Calculated properties

With DFT-HSE06, we obtain for an O vacancy with 2 N in place of 2 O beside it near the interface of orthorhombic HfO2(100) on amorphous SiO2 (located 0.7 Å inside the orthorhombic HfO$_2$ layer from interface 1) (remark: one site in one model; a lower state of another sort isn't counted; involves a charge at which two N have bonded as N2 or its anion; the defect moves or rebonds away from this site; includes a wider rearrangement of the stack; not checked against measurements) a passivation reaction energy (negative if exothermic) exchanging atoms with N2 molecules and O2 molecules (Fermi level at mid-gap of orthorhombic HfO2) of 6.56 eV.
Calculations on an O vacancy with 2 N in place of 2 O beside it near the interface of amorphous HfO2 on amorphous In3GaZn2O8 (0.1 Å into the amorphous HfO2 from interface 1) with DFT-HSE06 (remark: one site in one model; a lower state of another sort isn't counted; a lower structure may be missing; involves a charge at which two N have bonded as N2 or its anion; the defect moves or rebonds away from this site; not checked against measurements) yield an energy of the passivating reaction with atom exchange against N$_2$ and O$_2$ molecules (negative when exothermic), Fermi level mid-gap in amorphous In$_3$GaZn$_2$O$_8$ of 6.00 eV.